Ba2RuZnO6 (space group Fm-3m) was studied in r2SCAN (remark: not the ground state), where its theoretical density equals 6.794 g/cc, its average distance from each atom to its closest neighbor equals 2.131 Å, its lattice constant a equals 8.068 Å and its average of the 12 shortest interatomic distances from the Ba site equals 2.854 Å.

NbMo₄N₄ (space group I4/m) was studied in r2SCAN, where its theoretical density equals 9.072 g/cc, its average distance from each atom to its closest neighbor equals 2.152 Å, its lattice constant a equals 6.770 Å, its lattice constant c equals 4.256 Å and its average of the 5 shortest interatomic distances from the Mo site equals 2.182 Å.

Within r2SCAN, Sc₃La₅Sb₈ (space group R-3m) is found to have a theoretical density of 5.927 g/cc, an average distance from each atom to its closest neighbor of 3.105 Å, a lattice constant a of 8.956 Å, a lattice constant c of 21.82 Å and an average of the 6 shortest interatomic distances from the Sc site of 3.048 Å.

Within r2SCAN, Na₈SF₆ (space group R-3) is found to have a theoretical density of 2.381 g/cc, an average distance from each atom to its closest neighbor of 2.228 Å, a lattice constant a of 9.559 Å, a lattice constant c of 8.724 Å and a mean distance between the Na site and its first-shell neighbors of 2.334 Å.

Measurements on Cu2Te (hexagonal, P6/mmm) find a density of 7.27 g/cm³. Within r²SCAN+D3(BJ), copper(I) telluride (space group P2₁/c) is found to have a theoretical density of 8.177 g/cc, an average distance from each atom to its closest neighbor of 2.570 Å, a lattice constant a of 7.179 Å, a unit-cell parameter b of 4.146 Å, a lattice constant c of 8.109 Å and a conventional unit-cell parameter β of 121.0 degrees.

GaAg₂BSe₄ (space group Aem2) was studied in PBEsol, where its theoretical density equals 5.869 g/cc, its average distance from each atom to its closest neighbor equals 2.229 Å, its lattice constant a equals 8.155 Å, its unit-cell parameter b equals 8.051 Å and its lattice constant c equals 10.55 Å.

Within r2SCAN, CdPd₃Mg₄ (space group R-3m) is found to have a theoretical density of 6.535 g/cc, an average distance from each atom to its closest neighbor of 2.726 Å, a lattice constant a of 4.553 Å, a lattice constant c of 22.46 Å and an average of the 8 shortest interatomic distances from the Cd site of 2.860 Å.

Within r2SCAN, ZrSe (space group P-62m) is found to have a theoretical density of 6.224 g/cc, an average distance from each atom to its closest neighbor of 2.630 Å, a lattice constant a of 6.672 Å, a lattice constant c of 3.533 Å and an average of the 5 shortest interatomic distances from the Se site of 2.692 Å.

NiSr₂O₄ (space group I4/mmm) (collinear AFM, moments changing sign from one (110) plane to the next) was studied in PBEsol, where its theoretical density equals 5.634 g/cc and its average distance from each atom to its closest neighbor equals 2.066 Å.

Nb5Mn4Cu (space group P4/mmm) was studied in r2SCAN, where its theoretical density equals 8.642 g/cc, its average distance from each atom to its closest neighbor equals 2.644 Å, its lattice constant a equals 3.057 Å, its lattice constant c equals 15.38 Å and its mean distance between the Nb site and its first-shell neighbors equals 2.794 Å.

Within r2SCAN, AgNi₃ (space group Pm-3m) is found to have a theoretical density of 9.692 g/cc, an average distance from each atom to its closest neighbor of 2.581 Å, a lattice constant a of 3.651 Å and an average of the 12 shortest interatomic distances from the Ni site of 2.581 Å.

Within r2SCAN, MnCr₂TaO₈ (space group Cm) is found to have a theoretical density of 5.562 g/cc, an average distance from each atom to its closest neighbor of 1.855 Å, a lattice constant a of 12.21 Å, a unit-cell parameter b of 3.798 Å, a lattice constant c of 6.322 Å and a conventional unit-cell parameter β of 107.6 degrees.

ZrHfN₂ (space group R-3m) was studied in r2SCAN, where its theoretical density equals 10.48 g/cc, its average distance from each atom to its closest neighbor equals 2.256 Å, its lattice constant a equals 3.212 Å, its lattice constant c equals 15.83 Å and its min. NN distance for Zr equals 2.318 Å.

Mo3WTi2C6 (space group P-3m1) was studied in r2SCAN, where its theoretical density equals 8.634 g/cc, its average distance from each atom to its closest neighbor equals 2.164 Å, its lattice constant a equals 3.061 Å, its lattice constant c equals 15.16 Å and its average of the 6 shortest interatomic distances from the Mo site equals 2.183 Å.

When unstrained AlN (hexagonal, P63mc) is measured, the density is 3.26 g/cm³ (theoretical). aluminum nitride (space group Fm-3m) (-3% strain applied along the [110] axis) was studied in HSE06, where its theoretical density equals 4.244 g/cc, its average distance from each atom to its closest neighbor equals 1.982 Å, its shortest N–neighbor distance in the first coordination shell equals 1.982 Å, its maximum first-shell bond length around nitrogen equals 2.042 Å and its mean ε_trans equals 0.494 %.

Within HSE06, InCuCa₂O₃S (space group P4/nmm) is found to have a theoretical density of 4.613 g/cc, an average distance from each atom to its closest neighbor of 2.212 Å, a lattice constant a of 4.042 Å, a lattice constant c of 14.92 Å and a mean distance between the Ca site and its first-shell neighbors of 2.384 Å.